Simulation summary

Ca3Al2O6 (I4/mmm), (101) surface by r2SCAN → surface energy 1.1 J/m2